Compound & Space group & System & Functional & Remark & Result \\
\hline
Ca2Rh6B & Fm-3m & neutral Rh vacancy, 36-atom cell, from the pure elements & hybrid DFT (HSE06) & doubtful: it includes the strain energy of another functional's geometry & formation energy 1.5 eV \\
Y2Ir4Ge3Si & P-4m2 & neutral Si vacancy, 40-atom cell & mTASK & - & density of states within about 0.4 eV of the Fermi level 0.423 states/eV per atom \\
intermetallic ZrNi2Ga & - & thin film exposing the (110) face, film thickness ~8 Å & hybrid DFT (HSE06) & - & density of states within about 0.2 eV of the Fermi level 0.366 states/eV per atom \\
orthorhombic vanadium nickel silicide (VNiSi) & Pnma & (1 0 0) face, slab thickness = 14.8 Å & DFT (r2SCAN) & doubtful: it includes the strain energy of another functional's geometry & surface energy 3.1 J/m² \\
wurtzite-derived Mg2PN3 & - & Ti incorporated on the Mg sublattice, site fraction 1/12 & PBEsol+DMFT & - & largest lasting moment of a d shell in the paramagnet 1.885 μB; largest instantaneous moment of a d shell 2.063 μB \\
monoclinic MgZn2Se2Te & Cm & - & DFT (r2SCAN) & - & volume 26 Å³ per atom \\
HfZrTi2N4 & P4/mmm & Mo substituting for Ti, 1 in 8 & optB88-vdW & doubtful: it includes the strain energy of another functional's geometry & substitution energy 3.0 eV \\
triclinic Te2O3F2 & P-1 & P incorporated on the O sublattice (site 3 of 3), site fraction 1/12 & r²SCAN+D3(BJ) & - & net spin moment of the cell 1 μB; largest spin moment on one atom 0.554 μB \\
rhombohedral sodium lithium strontium phosphide (Na2Li2SrP2) & R-3m & (11-20) face, slab thickness = 6.6 Å & DFT-PBEsol & - & surface energy 0.8 J/m² \\
trigonal intermetallic LaScCu2Ni2 & P-3m1 & - & DFT-PBEsol & - & volume 17 Å³ per atom \\
hexagonal yttrium palladium antimonide (Y2Pd6Sb3) & P-62m & - & TM & - & calculated band gap 0.0 eV \\
ScAsTe & P4/nmm & - & M06-SX & - & density of states within about 0.4 eV of the Fermi level 0.212 states/eV per atom \\
tetragonal intermetallic V3W5 & P4/mmm & (1 1 0) face, slab thickness = 8.7 Å & hybrid DFT (HSE06) & - & work function 4.9 eV \\
hexagonal intermetallic MgYbGa4 & P-6m2 & (11-20) face, slab thickness = 10.9 Å & HSE12s & - & work function 4.0 eV \\
tetragonal intermetallic TiAu2Cu & P4/mmm & - & PET-OMat-S (machine-learned potential) & - & shear modulus (Hill average) 31.12 GPa; Young's modulus (Hill average) 86.86 GPa; elastic constant C11 155.3 GPa; elastic constant C12 124.9 GPa; elastic constant C13 135.9 GPa; elastic constant C33 145.4 GPa \\
tetragonal VIr & - & As incorporated on the vanadium sublattice, site fraction 1/16 & DFT-PBEsol & - & density of states within about 0.4 eV of the Fermi level 0.981 states/eV per atom \\